Q: What does HSE06 on r2SCAN geometries give for an O atom (bonded to 2 Ga and 1 Zn; 3.46 Å from the defect) at an O vacancy holding one H (charge +1; as H on metal; the missing O was bonded to 1 In, 2 Ga and 1 Zn; nearest metals Ga at 1.9 Å, In at 2.4 Å, Zn at 2.5 Å, Ga at 2.6 Å and Ga at 3.5 Å) in amorphous indium gallium zinc oxide with an atomic ratio of In:Ga:Zn = 3:2:1 (remark: such values missed their lab check; a learned potential made the glass)?
A: The quadrupole coupling C_Q of ¹⁷O is 4.47 MHz.

Task: estimate the PBEsol ΔSCF on HSE06 geometries result for an In atom (bonded to 5 O at 2.06 to 2.34 Å; 5.3 Å from the defect's centre; 7.0 Å into the amorphous In3GaZn2O8 from the other interface) at an O vacancy with added N (charge +4; spin moment 1 μB; 6.9 Å into the amorphous In3GaZn2O8 from the interface) in a stack of amorphous Al2O3 on amorphous In3GaZn2O8 (remark: atoms' shifts narrowly missed their lab check; one small model of the interface; includes a wider rearrangement of the stack; an unsure alignment; atoms move off their sites).
Answer: initial-state part of the In 3d shift (relative to the mean line inside the amorphous In3GaZn2O8 without the defect) 0.49 eV and final-state (screening) part of the In 3d shift (relative to the mean line inside the amorphous In3GaZn2O8 without the defect) -0.03 eV

Q: What does rev-vdW-DF2//r2SCAN+rVV10 give for F2 adsorbed on fluorinated rutile TiO2(110) with 5.2 terminal and 5.2 bridging F per nm² (molecular adsorption, coverage 0.87 nm⁻²) (remark: not checked against measurements; depends on the slab's thickness; the surface is metastable, as it has a lower form; at best metastable, as a reacted form is lower in r2SCAN+rVV10)?
A: The adsorption energy (negative if bound) is -0.09 eV.

Q: What does LAK + Landauer transport give for Ti_Co at the Σ5 (310)[001] STGB in fluorite-type CoSi2 (number of solute atoms per unit GB area = 1.12 nm⁻²) (remark: the same calculation in r2SCAN missed its lab check on pure metals' clean boundaries; a lower structure may exist; a lower, rearranged form isn't counted; may not be converged)?
A: The specific resistance added to the clean boundary's is 0.18 fΩ m², the specific resistance is 2.65 fΩ m², the mean electron reflection probability is 67.6 % and the Landauer conductance per area is 0.2552 ×10¹⁵ S/m².

Q: What does PBEsol ΔSCF on r2SCAN+rVV10 geometries give for an In atom (bonded to 3 Cl) of intact adsorbed InCl3 on bare TiN(100) (coverage 0.86 per nm²) (remark: not checked against measurements; partly dissociated, with a bond stretched by over 18%; a charge-transfer final state, so the main line may lie higher)?
A: The core-level In 3d5/2 binding-energy shift (relative to In bonded to 3 Cl in gaseous InCl3, after adding the adsorbate-free surface's work function) is -5.22 eV.

Q: What does LAK on r2SCAN geometries give for an O atom (bonded to 2 Ga and 2 Zn at 1.89 to 2.13 Å) in amorphous GaZnO_x (Ga/Zn = 1/1) (no defects, quench #6) (remark: such values missed their lab check; a learned potential made the glass)?
A: The quadrupole coupling C_Q of ¹⁷O is 2.50 MHz.

Q: What does r2SCAN+rVV10 give for reconstructed amorphous Si3N4 containing F and NH, after uptake of 0.9 HF per nm² (simulation cell with a 1.16 nm² cross-section parallel to the surface) (remark: a rebuilt layer, which a real surface needn't reach; one patch of a glass that a learned potential made)?
A: The mean Bader charge before the modification (surface N bonded to 1 H of the added atoms) is -2.39 e, the mean Bader charge after the modification (surface N bonded to 1 H of the added atoms) is -1.99 e, the mean length of the intact back bonds to Si before the modification (surface N bonded to 1 H of the added atoms) is 1.746 Å and the mean length of the intact back bonds to Si after the modification (surface N bonded to 1 H of the added atoms) is 1.720 Å.

Q: What does r²SCAN give for an O atom (bonded to 1 In and 3 Zn; 3.58 Å from the defect) at an O vacancy holding one H (charge +1; as H on metal; the missing O was bonded to 1 Ga and 3 Zn; nearest metals Ga at 1.7 Å, Zn at 2.0 Å, Zn at 2.1 Å, Zn at 2.6 Å and Zn at 3.4 Å) in amorphous indium gallium zinc oxide with an atomic ratio of In:Ga:Zn = 1:3:6 (remark: not checked against measurements; a learned potential made the glass; without the cell's charged background, about 0.2 eV higher per unit of positive charge; with the core hole its sign may differ)?
A: The initial-state O 1s binding-energy shift (relative to its element's mean in the defect-free film) is -0.11 eV and the initial-state O 1s binding-energy shift (relative to the same atom without the defect) is 0.15 eV.